monoclinic La2In2Sn intermetallic [C2/m, no. 12] / DFT (r2SCAN) / resistivity times mean free path along worst axis: 166 ×10⁻¹⁶ Ω m²
monoclinic LaRuGa2 intermetallic [P2_1/m, no. 11] / DFT (r2SCAN) / resistivity times mean free path along worst axis: 25.5 ×10⁻¹⁶ Ω m²
monoclinic RbCuTiTe2Se [P2_1/m, no. 11] / r²SCAN+rVV10 / quadrupole coupling size (Cu): 1.93 MHz / highest NQR line (Cu): 1.09 MHz / field gradient Vzz (Ti): -2.23 ×10²¹ V/m² / field gradient's asymmetry (Ti): 0.01 / quadrupole coupling size (Ti): 13.3 MHz / highest NQR line (Ti): 2.85 MHz
orthorhombic Sc5Co2In4 intermetallic [Pbam, no. 55] / DFT (r2SCAN) / states at the Fermi level per eV per atom of its element (Sc 3d): 0.56 / states at the Fermi level per eV per atom of its element (Co 3d): 0.38 / states at the Fermi level per eV per atom of its element (In 5s): 0.021 / states at the Fermi level per eV per atom of its element (In 5p): 0.28
orthorhombic magnesium rhodium telluride Mg5Rh6Te [Cmmm, no. 65] / DFT (r2SCAN) / interband ε2 (3 eV): 10 / interband ε2 (5 eV): 7.4
triclinic Ag10Ge3S11 [P-1, no. 2] / DFT (r2SCAN) / mean Bader charge (Ag): 0.42 e / mean Bader charge (Ge): 1.41 e / mean Bader charge (S): -0.77 e
monoclinic Zr4C2O [C2/m, no. 12] / DFT (r2SCAN) / shear modulus: 107 GPa / Young's modulus: 267 GPa / Poisson ratio: 0.25 / density: 6.61 g/cm³ / hydrostatic bulk modulus: 174 GPa / universal anisotropy index: 0.51
triclinic C13H15Cl2NO2 [P-1, no. 2] / hybrid DFT (HSE06) / calculated band gap: 2.61 eV
monoclinic cesium gold oxide Cs4Au2O [C2/m, no. 12] / r²SCAN shifted to the HSE06 gap / refractive index at 589 nm (at 18° from a): 2.23 / refractive index at 589 nm (along b): 2.26 / refractive index at 589 nm (at 43° from c): 2.35
monoclinic BaMg3Ag intermetallic [P2_1/m, no. 11] / DFT (r2SCAN) / nearest neighbours (Mg–Ag): 2.90 Å / nearest neighbours (Ba–Ag): 3.27 Å
La3InAl2 [P-3m1] / DFT (r2SCAN) / states at the Fermi level: 0.30 per eV per atom
tetragonal strontium nickel copper silicide SrNiCuSi2 [I-4m2, no. 119] / DFT (r2SCAN) / width of hyperbolic range: 0.00 eV / mean interband ε2 from 800 to 2500 nm: 17